Computed values

- Mg6O8Sn (No. 225), -0.75% biaxial strain in the (001) plane: HSE06 density 4.241 g/cm³, mean distance to the nearest neighbour 2.078 Å, shortest distance from Mg to its first shell of neighbours 2.116 Å, longest distance from Mg to its first shell of neighbours 2.146 Å, strain normal to the (001) plane 0.590 %
- Nb3WFe2 (P4/mmm), no spin: vdW-DF-cx (remark: doubtful: it includes the strain energy of another functional's geometry) energy relative to the ferromagnetic start 24.61 meV per Fe atom
- SbSe3Te (No. 11): r²SCAN+D4 reflectance at 589 nm 37.71 %, refractive index at 589 nm 2.537, extinction coefficient at 589 nm 1.944, refractive index at 193 nm 1.263, extinction coefficient at 193 nm 1.566
- C4H14I2CoN2O6 (P21/c): HSE06 energy of formation -0.7 eV/atom
- SrCr4Se8 (R-3m), spins ferromagnetic: HSE06 largest spin moment on one atom 3.132 μB
- CrMoN3V (No. 156), on the lattice of CrVZrN3: PBEsol+SOC (remark: doubtful) density of states within about 0.2 eV of the Fermi level 0.659 states/eV per atom, largest spin moment on one atom 2.211 μB, largest orbital moment on one atom, in size 0.024 μB
- ordered Si0.375Ge0.625 (No. 160), -1.5% biaxial strain in the (0001) plane: r²SCAN+rVV10 calculated band gap 0.5 eV
- Al2As3In4P3 (No. 156): r2SCAN volume 25 Å³/atom
- CrI3Rb (No. 12), spins alternating (001) planes: WC (remark: doubtful: it includes the strain energy of another functional's geometry) energy relative to the ferromagnetic start 12.14 meV per Cr atom
- C7H8N4S (No. 4): rVV10 bulk modulus 14 GPa
- open-framework silicon (Si24), +0.8% uniaxial strain along [001]: PET-OMat-S (machine-learned potential) energy relative to the unstrained cell 0.509 meV/atom, uniaxial stress, positive in tension 0.944 GPa
- Fe5Pd (No. 164): BLYP net moment 2.2 μB/atom
- VAg4 (C2/m): r2SCAN energy of formation 0.2 eV/atom
- ScSe4 (No. 124): PBEsol calculated band gap 0.0 eV
- K2BaTa2O7 (I4/mmm), on the lattice of K2SrTa2O7: r²SCAN+rVV10 hole mass (harmonic mean over directions) 1.600 m_e
- HfNiO6Sr2 (No. 123), -2.25% biaxial strain in the (110) plane: MS0 (remark: doubtful: the average over energy may be far from the value at the Fermi level itself, and can even change the other way) density of states within about 0.2 eV of the Fermi level 0.312 states/eV per atom